Formula, Symmetry, Theory, Magnetic moment [μ_B/atom]
HgPoS2, R-3m, optB86b-vdW, 0.00
Y₂Mo₄O₁₅, P2₁/c, DFT-r2SCAN, 0.00
CoSc₃O₆, R3̄, r²SCAN+rVV10, 0.00
BeGa2GeP4, I-42m, r²SCAN+rVV10, 0.00
CaIn₂O₄ (calcium indate), Fd3̄m, DFT-r2SCAN, 0.00
Sb₄B₂O₉, Pmmn, DFT-HSE06, 0.00
Zr₃Ta₂Si₃O, P6₃/mcm, DFT-r2SCAN, 0.00
Mn₂OsGa, F4̄3m, OFR2, 0.26